Computed values

crystal; symmetry; system; method; result
TiScO3; #156; at 5 GPa; PBE; "lattice constant a 3.322 Å; lattice constant c 5.469 Å; density 4.474 g/cm³; mean distance to the nearest neighbour 2.066 Å; mean distance from the Sc site to its 7 nearest neighbours 2.198 Å"
Zr3Al; #223; -; r2SCAN; "Poisson's ratio (Hill average) 0.284; longitudinal speed of sound in a polycrystal 5.364 km/s; transverse speed of sound in a polycrystal 2.946 km/s; elastic Debye temperature 352.8 K"
Sc2Ti2S7; #12; -; LDA+U; electron effective mass 0.90 m_e
Zn2SSe; #156; -0.75% uniaxial strain along [0001]; HSE06@PBE; theoretical band gap 2.67 eV
GaAlAsBi; R3m; +0.5% biaxial strain in the (11-20) plane; PBE; "density of states within about 0.2 eV of the Fermi level 0.097 states/eV per atom; energy relative to the unstrained cell 0.366 meV/atom; mean in-plane stress, positive in tension 0.449 GPa"
BaCaHfZrO6; #82; +0.5% biaxial strain in the (100) plane; r2SCAN; "energy relative to the unstrained cell 0.628 meV/atom; mean in-plane stress, positive in tension 1.693 GPa"
KLi2BN2; I4/mmm; +1.5% biaxial strain in the (110) plane, other dimensions held; WC; theoretical smallest direct gap 3.887 eV
SrAl2HfO6; #123; -; PBE; electron effective mass 0.58 m_e
caesium copper trichloride (CsCuCl3); #20; -; PBEsol; "lattice constant a 7.234 Å; lattice constant b 12.00 Å; lattice constant c 11.86 Å; density 3.907 g/cm³; mean distance to the nearest neighbour 2.486 Å; shortest distance from Cl to its first shell of neighbours 2.208 Å"
Si7Ge; P-43m; +1.2% biaxial strain in the (001) plane; Tersoff (force field); "energy relative to the unstrained cell 2.518 meV/atom; mean in-plane stress, positive in tension 1.655 GPa"
cubic sodium tetraselenophosphate; -; -; PET-OMAD-S (machine-learned potential); lowest optical phonon at the zone centre (negative if imaginary) 59.02 cm⁻¹
Pb2Hg6SeSTe6; #160; -; LDA; theoretical smallest direct gap 0.659 eV